Calculated properties

At the r2SCAN+rVV10 level, the (100) face of SiSe2 (Ibam) shows a surface energy γ of 0.1 J m-2.

At the r2SCAN level, the (01-12) surface of Ni2Ga3Ge (R3m) (no spin) shows a surface energy γ of 1.2 J m-2.

According to r2SCAN, the (103) face of Mn2FeAl3 (P4/mmm) has a surface energy γ of 1.6 J m-2.

At the r2SCAN+rVV10 level, the (100) surface of C3S2 (Cmce) shows a surface energy γ of 0.1 J m-2.

According to r2SCAN, the (100) surface of MgBe2Te3 (Cmc21) has a surface energy γ of 0.3 J m-2.

According to r2SCAN+rVV10, the (201) surface of S2O5F2 (P-421c) has a surface energy γ of 0.1 J m-2.

At the r2SCAN level, the (100) surface of LaCu5Sn (Pnma) shows a surface energy γ of 1.2 J m-2.

At the r2SCAN level, the (0001) face of Mg3ZrCu8 (P3m1) shows a surface energy γ of 1.4 J m-2.

According to r2SCAN, the (211) face of CsCl-type ScPd has a surface energy γ of 1.4 J m-2.

According to r2SCAN, the (110) face of HfNb4Sb4 (I4/m) has a surface energy γ of 0.8 J m-2.

At the r2SCAN level, the (111) surface of Sc3GeN (P4/mbm) shows a surface energy γ of 1.5 J m-2.

At the r2SCAN level, the (111) face of PrNi2Bi2 (P4/nmm) (no spin) shows a surface energy γ of 0.8 J m-2.

According to r2SCAN, the (101) face of ordered AgMg2In0.125Ga0.875Te4 (I-42m) has a surface energy γ of 0.4 J m-2.

At the r2SCAN level, the (101) face of NiCuZn2 (P4/mmm) (no spin) shows a surface energy γ of 1.6 J m-2.

According to r2SCAN, the (001) face of ScNbSi (P4/nmm) has a surface energy γ of 1.2 J m-2.

At the r2SCAN level, the (10-13) face of Zr4Re3 (P6/mmm) shows a surface energy γ of 2.3 J m-2.

At the r2SCAN+rVV10 level, the (041) face of NaTlBi4 (Cmcm) (remark: perhaps lowered by a distortion) shows a surface energy γ of 0.3 J m-2.

At the r2SCAN level, the (001) face of CaZn11 (I4_1/amd) shows a surface energy γ of 1.1 J m-2.

According to r2SCAN, the (01-15) face of Fe3CoGa (R-3m) has a surface energy γ of 2.3 J m-2.

At the r2SCAN+rVV10 level, the (101) face of Ag2ZnSiSe4 (I-4) shows a surface energy γ of 0.5 J m-2.

According to r2SCAN, the (111) face of NaV3O7 (C2) (remark: may be polar) has a surface energy γ of 0.7 J m-2.

According to r2SCAN+rVV10, the (011) face of Sb2OF8 (P2/c) has a surface energy γ of 0.2 J m-2.

According to r2SCAN, the (312) surface of MgHg4Te5 (I-4) has a surface energy γ of 0.2 J m-2.

According to r2SCAN, the (11-1) face of InVO4 (P-1) has a surface energy γ of 0.6 J m-2.

According to r2SCAN, the (311) face of Th5Rh2 (C2/c) has a surface energy γ of 1.3 J m-2.

At the PBEsol level, the (20-23) face of V2InN (P6_3/mmc) shows a surface energy γ of 1.7 J m-2.

At the r2SCAN level, the (01-12) face of Ca7PbCu16S16 (P-3m1) shows a surface energy γ of 0.5 J m-2.

According to r2SCAN, the (100) face of Hf2ZrAs (Cmcm) has a surface energy γ of 2.0 J m-2.

At the r2SCAN level, the (01-12) face of Ti2NbMo2 (R-3m) shows a surface energy γ of 2.6 J m-2.

According to r2SCAN, the (100) surface of Ta3Co (Pm-3n) has a surface energy γ of 3.0 J m-2.

According to r2SCAN, the (110) face of SrGa2Al2 (I4/mmm) has a surface energy γ of 0.9 J m-2.

At the r2SCAN level, the (111) face of TaZn3 (Pm-3m) shows a surface energy γ of 2.2 J m-2.